DFT results

compound	symmetry	case	method	result
platinum cobalt silicide (PtCoSi4)	R-3m	(11-20) surface plane, 7.7 Å film	DFT-PBEsol	mean nearest-neighbor separation 2.324 Å; slab thickness between the outermost nuclei 6.016 Å; minimum atomic pair distance r_min 2.262 Å
titanium aluminide	Pmmm	(110) surface plane, 9.5 Å film	DFT-PBEsol	mean nearest-neighbor separation 2.729 Å; slab thickness between the outermost nuclei 7.334 Å; minimum atomic pair distance r_min 2.670 Å
tungsten vanadium sulfide (WVS4)	C2/m	freestanding sheet, 3 layers	PBE+D3(BJ)	mean nearest-neighbor separation 2.357 Å; geometric thickness (center to center of the outermost atoms) 14.88 Å; mean layer spacing 5.909 Å
GaAlN2	P3m1	(11-20) surface, 6.3 Å film	DFT-PBEsol	mean nearest-neighbor separation 1.846 Å; slab thickness between the outermost nuclei 4.841 Å; minimum atomic pair distance r_min 1.781 Å
tetragonal FeTe	P4/nmm	sheet, 2 layers	PBE+D3(BJ)	mean nearest-neighbor separation 2.555 Å; geometric thickness (center to center of the outermost atoms) 10.06 Å; mean layer spacing 6.358 Å
Zn3STe2	Cm	(010) surface, 18.9 Å film	DFT-PBE	mean nearest-neighbor separation 2.471 Å; slab thickness between the outermost nuclei 17.79 Å; minimum atomic pair distance r_min 2.307 Å
zirconium titanium silicide (ZrTiSi4)	F222	(110) surface plane, 8.5 Å film	DFT-PBEsol	mean nearest-neighbor separation 2.535 Å; slab thickness between the outermost nuclei 7.574 Å; minimum atomic pair distance r_min 2.452 Å
tungsten molybdenum silicide (W2MoSi6)	C2/m	(100) surface plane, 11.7 Å film	DFT-PBEsol	mean nearest-neighbor separation 2.551 Å; slab thickness between the outermost nuclei 10.26 Å; minimum atomic pair distance r_min 2.510 Å
rutile titanium dioxide	P42/mnm	(101) surface plane, 5.0 Å film	DFT-PBEsol	mean nearest-neighbor separation 1.798 Å; slab thickness between the outermost nuclei 3.945 Å; minimum atomic pair distance r_min 1.791 Å
ThCr2Si2-type ScCo2Si2	-	(100) surface plane, 5.6 Å film	DFT-PBEsol	mean nearest-neighbor separation 2.328 Å; slab thickness between the outermost nuclei 3.932 Å; minimum atomic pair distance r_min 2.176 Å
PdNiSi2	P21/m	(010) surface, 8.4 Å film	DFT (LDA)	mean nearest-neighbor separation 2.262 Å; slab thickness between the outermost nuclei 6.614 Å; minimum atomic pair distance r_min 2.184 Å
AgAuSSe	R3m	(11-20) surface, 8.0 Å film	DFT (LDA)	mean nearest-neighbor separation 2.377 Å; slab thickness between the outermost nuclei 6.637 Å; minimum atomic pair distance r_min 2.290 Å